DFT results

compound	system	theory	remark	+3/+1 trap level above the valence band edge of amorphous In2O3 [eV]
Al on In's site with added H near the interface of amorphous HfO2 on amorphous In2O3	3.0 Å into the amorphous In2O3 from interface 1	DFT-r2SCAN	one site in one model; the glass itself may hold the carrier; the same calculation in HSE06 missed its lab check	0.60